Calculated properties

KNaSb₂O₄ [C2]; PBEsol+D3(BJ) (remark: doubtful: it includes the strain energy of another functional's geometry); formation energy from the elements: -1.6 eV atom⁻¹
CdZn₃Se₃Te [Cm]; HSE06; formation energy from the elements: -0.7 eV atom⁻¹
MoNi2Al [P4/mmm]; r2SCAN; length of lattice vector a: 2.680 Å; c lattice constant: 6.831 Å; D_calc: 8.133 g cm⁻³; average nearest-neighbour interatomic distance: 2.502 Å
SrAgBi [P6₃mc]; PET-OMat-S (machine-learned potential) (remark: without LO-TO splitting); highest-frequency Γ mode without LO–TO splitting: 124 cm-1
YCo₂GeAs [Fmm2]; r2SCAN+rVV10; N(E) within ~0.4 eV of EF: 0.495 states/eV per atom; spin polarization around the Fermi energy: -0.10 %; maximum site-projected spin moment: 0.861 μB
MgO, [111] axis strained uniaxially by +1.5%; LC-ωPBE; calculated lowest direct band-gap energy E_dir: 12.14 eV; elastic strain energy: 2.249 meV atom⁻¹; σ_uniaxial (tensile > 0): 5.466 GPa [experiment: unstrained MgO (Fm-3m): band gap 7.7 eV (direct, optical)]
Rb₂SeCl₄Br₂ [I4/mmm]; r2SCAN; ε(0): 8
Cs₂TeSOF₄ [Cm]; r2SCAN; V/N: 23 Å³/atom